First-principles data

NaSr4B3N6 (Im-3m), (100) surface
functional: DFT (r2SCAN)
IP: 1.77 eV

Li2CdGeS4 (Pmn21), (010) surface
functional: r2SCAN+rVV10
IP: 6.28 eV

(10-10) Ba₂CrVO₆ surface (No. 194)
functional: r2SCAN+U
IP: 4.23 eV

MoF6 (Pnma), (010) surface
functional: r2SCAN+rVV10
IP: 11.04 eV

Pb6Se5 (C2/m), (10-1) surface
functional: r2SCAN+rVV10
IP: 3.94 eV

Cu2ZnSnTe2Se2 (C2), (100) surface
functional: r2SCAN+rVV10
IP: 4.85 eV

(130) Ba₂CdAsP surface (No. 36)
functional: DFT (r2SCAN)
IP: 3.21 eV

GST-124 (GeSb₂Te₄) (No. 166), (0001) facet
functional: r2SCAN+rVV10
IP: 5.05 eV

(110) aluminate sodalite Cd₄Al₆O₁₂Te surface
functional: DFT (r2SCAN)
IP: 5.57 eV

(010) MgMo₃S₄ surface (No. 2)
functional: DFT (r2SCAN)
IP: 4.89 eV

(110) Nb₂SbO₆F surface (No. 74)
functional: DFT (r2SCAN)
IP: 7.20 eV

(100) orthorhombic Ag₈SiS₆ surface
functional: DFT (r2SCAN)
IP: 5.50 eV

(110) SrLaFeO₄ surface (No. 107)
functional: DFT (r2SCAN)
IP: 4.68 eV

(001) La₇Nb₃W₄O₃₀ surface (No. 2)
functional: DFT (r2SCAN)
IP: 7.19 eV

AlTa2O6 (P21/c), (21-1) surface
functional: DFT (r2SCAN)
IP: 4.56 eV

GaSiO3 (I41/a), (100) surface
functional: DFT (r2SCAN)
IP: 5.64 eV

(110) beta-nickel diphosphate surface
functional: r2SCAN+U
IP: 7.57 eV

Ca₂BiO₂(AsO₄) (No. 36), (130) facet
functional: DFT (r2SCAN)
IP: 5.19 eV

(100) BaErAgS₃ surface (No. 12)
functional: DFT (r2SCAN)
remark: 4f levels left out
IP: 4.75 eV

(001) KBaBO₃ surface (No. 12)
functional: DFT (r2SCAN)
IP: 3.18 eV

(101) ZnMoO₂ surface (No. 12)
functional: DFT (r2SCAN)
IP: 3.93 eV

(110) Ba₂H₂O surface (No. 72)
functional: DFT (r2SCAN)
IP: 3.82 eV

(311) double perovskite strontium aluminum tantalate surface (No. 225)
functional: DFT (r2SCAN)
IP: 5.15 eV

(102) MgSnAsP surface (No. 24)
functional: DFT (r2SCAN)
IP: 5.36 eV

trisodium hexafluorochromate (Na₃CrF₆) (No. 14), (100) facet
functional: DFT (r2SCAN)
IP: 4.94 eV

(110) AgPS₃ surface (No. 12)
functional: r2SCAN+rVV10
IP: 6.00 eV

(100) defect chalcopyrite zinc gallium sulfide surface (No. 82)
functional: r2SCAN+rVV10
IP: 6.52 eV

(0001) CaCoIO₆ surface (No. 149), without spin polarization
functional: DFT (r2SCAN)
IP: 3.70 eV

(110) Ni(BF₄)F surface (No. 15)
functional: r2SCAN+U
IP: 9.55 eV

Ba3V2O8 (R-3m), (0001) surface
functional: DFT (r2SCAN)
IP: 4.72 eV

(101) NaTlTe surface (No. 129)
functional: r2SCAN+rVV10
IP: 3.94 eV

(110) Tm₃Au₃Sb₄ surface (No. 220)
functional: DFT (r2SCAN)
remark: 4f levels left out
IP: 4.63 eV